Calculated properties

Q: What does HSE06 give for V_{Sr}[0] (site 2 of 2) in SrAs [P-6m2] (32-atom simulation cell, As-rich chemical potentials) (remark: doubtful: it includes the strain energy of another functional's geometry)?
A: The defect formation energy is 2.43 eV.

Task: estimate the r2SCAN+rVV10 result for Y_{Na}[0] in NaYCoWO6 [P21] (40-atom simulation cell, with respect to the elemental phases) (remark: doubtful: it includes the strain energy of another functional's geometry).
Answer: defect formation energy -2.54 eV

Q: What does PET-OMat-S (machine-learned potential) give for a neutral Fe-on-Sc antisite (20-fold site) in ScFe3 [R-3m] (36-atom cell, Fe-rich)?
A: The defect formation energy is 1.89 eV.

Q: What does PET-OMat-S (machine-learned potential) give for Li_{i}[0] in CsFeCl4 (cesium tetrachloroferrate(III)) [Pnma] (24-atom simulation cell, with respect to the elemental phases)?
A: The defect formation energy is -2.39 eV.